Computed values

Compound, Symmetry, Case, Functional, Remark, Isotropic ⁶⁹Ga hyperfine coupling a [MHz], Axial ⁶⁹Ga hyperfine coupling b (A∥ = a + 2b) [MHz]
wurtzite GaN, "P63mc, hexagonal", "Pt_Ga center, charge 0, spin 3/2, about C3v symmetry, nucleus: Ga with 4 N at 1.93 to 1.95 Å, 3.21 Å from the atom with the most spin, mean of 6 alike", DD-PBE0 on HSE06 geometries, the isotropic part lacks core polarization, -3.52, -0.73